thermal ALD of Rh on Rh(111) from RhCl3, then (CH3)3CNH2, doses: 10 Pa for 2 s then 100 Pa for 10 s, with 5 s purges by a mean-field microkinetic model on optB88-vdW//rev-vdW-DF2 (worse than guessing on published processes) (remark: this model missed its lab check; unlimited, CVD-like growth from an endless supply of gas, with solid C favoured) -> net Rh growth per cycle (400 °C) 26 atoms/nm²